First-principles data

| Crystal | Symmetry | Case | Method | Remark | Dilatation normal to the fault plane [Å] |
|---|---|---|---|---|---|
| Os | #194 | I1 stacking fault on (0001), under 3% tensile strain along the plane's normal, counting the work against that constant stress | r2SCAN meta-GGA | rough | 0.04 |